- tetragonal MnCo4Ni3 (space group P-4m2, no. 115), +1.6% (100) biaxial strain, out-of-plane dimension fixed: DFT-PBEsol density of states within about 0.2 eV of the Fermi energy 1.134 states/eV per atom, spin polarization near EF -39.90 %, maximum site-projected spin moment 2.830 Bohr magnetons, E(ε) − E(0) 7.112 meV/atom, avg. in-plane stress (+ = tension) 6.770 GPa